{"compound": "AsCa4ClTe2", "space_group": "I4/mmm, No. 139", "system": "constrained to the Ca4SbTe2Cl lattice", "method": "AK13", "average electronic part of the relative permittivity": 4.874, "directionally averaged long-wavelength refractive index": 2.208}